Computed values

[HSE06 ΔSCF on r2SCAN geometries] amorphous indium gallium zinc oxide with an atomic ratio of In:Ga:Zn = 3:1:1, Zn atom (with a share of the trapped electrons; neighbours O at 1.98, 2.02 and 2.06 Å; nearest metal In at 2.55 Å; 1.66 Å from the defect) at an O vacancy holding one H (charge -1; as H on metal; the missing O was bonded to 2 In and 2 Zn; nearest metals Zn at 1.7 Å, In at 1.9 Å, Zn at 2.2 Å, In at 2.4 Å and Zn at 3.3 Å) (remark: not checked against measurements; a learned potential made the glass; it may ionize in a larger cell; metals trap two of the electrons, and in HSE06 such forms are almost never as stable as charge +1; without the cell's charged background, about 0.2 eV higher per unit of positive charge): Zn 2p core-level shift (CLS) from the mean Zn binding energy in the pristine film = -0.19 eV
[LAK ΔSCF on r2SCAN geometries] amorphous ternary oxide containing gallium and zinc in a mole ratio of 1 to 1, Zn atom (with a share of the trapped electrons; neighbours O at 1.87, 2.13 and 2.18 Å; nearest metal Ga at 2.48 Å; 1.41 Å from the defect) at an O vacancy (charge 0; the missing O was bonded to 1 Ga and 2 Zn; nearest metals Zn at 1.4 Å, Ga at 1.7 Å, Zn at 1.9 Å, Ga at 3.1 Å and Ga at 3.4 Å) (remark: not checked against measurements; a learned potential made the glass): Zn 2p core-level shift (CLS) from the mean Zn binding energy in the pristine film = 0.27 eV
[HSE06 ΔSCF on r2SCAN geometries] amorphous ternary oxide containing indium and zinc in a mole ratio of 1 to 2, Zn atom (neighbours O at 1.92, 1.99 and 2.00 Å; H at 1.75 Å; nearest metal Zn at 3.02 Å; 1.75 Å from the defect) at an O vacancy holding two H (charge 0; as two H on metals; the missing O was bonded to 1 In and 3 Zn; nearest metals Zn at 1.9 Å, Zn at 2.0 Å, In at 2.1 Å, Zn at 2.7 Å and Zn at 2.9 Å) (remark: not checked against measurements; a learned potential made the glass): Zn 2p core-level shift (CLS) from the mean Zn binding energy in the pristine film = 0.76 eV
[HSE06 ΔSCF on r2SCAN geometries] ZnSe, Ti_{Zn} center, charge +2, atom: Zn with 4 Se at 2.42 to 2.58 Å, 4.1 Å from the defect (remark: such values missed their lab check, which had only other elements): Zn 2p XPS chemical shift relative to the defect-free host = 0.76 eV